DFT results

1. monolayer BiOI on TaSe2: r²SCAN+rVV10 with HSE06 band edges (remark: this method failed a lab check: a barrier's change between two contacts, against spectra) Schottky barrier Φ<sub>n</sub> 0.638 eV
2. YPb<sub>2</sub>/Si (111): r²SCAN with HSE06 band edges (remark: this method failed its lab check) Schottky barrier Φ<sub>n</sub> 0.47 eV, Schottky barrier Φ<sub>p</sub> 0.65 eV
3. monoclinic MoTe<sub>2</sub> (001)/monoclinic Ga<sub>2</sub>S<sub>3</sub> (010) stack: r²SCAN+rVV10 with HSE06 band edges (remark: this method failed a lab check: a barrier's change between two metals on one substrate) Schottky barrier Φ<sub>n</sub> 0.82 eV, Schottky barrier Φ<sub>p</sub> 2.16 eV
4. Sn (100) coating on orthorhombic perovskite-structured LaInO<sub>3</sub> (010): r²SCAN+rVV10 with HSE06 band edges Schottky barrier Φ<sub>n</sub> 1.65 eV
5. monolayer PbI2 on In(101): r²SCAN+rVV10 with HSE06 band edges (remark: this method failed a lab check: a barrier's change between two contacts, against spectra) Schottky barrier Φ<sub>n</sub> -0.37 eV
6. Ti<sub>0.8</sub>La<sub>0.2</sub>O<sub>1.9</sub> on top of 4H-SiC: r²SCAN with hybrid band edges (remark: a learned potential made the glass; this method failed a lab check: barrier for electrons) conduction-band offset ΔE<sub>c</sub> (Ti<sub>0.8</sub>La<sub>0.2</sub>O<sub>1.9</sub> minus 4H-SiC) -0.439 eV
7. orthorhombic Mo<sub>2</sub>C (010)/mullite-type Bi<sub>2</sub>Al<sub>4</sub>O<sub>9</sub> (001) stack: r²SCAN+rVV10 with HSE06 band edges (remark: this method failed a lab check: a barrier's change between two metals on one substrate) Schottky barrier Φ<sub>n</sub> 1.19 eV, Schottky barrier Φ<sub>p</sub> 2.62 eV
8. R-3m PdCoO2(01-12) on F-43m InSb(100): r²SCAN+rVV10 with HSE06 band edges (remark: this method failed a lab check: a barrier's change between two metals on one substrate) Schottky barrier Φ<sub>n</sub> 0.10 eV, Schottky barrier Φ<sub>p</sub> -0.04 eV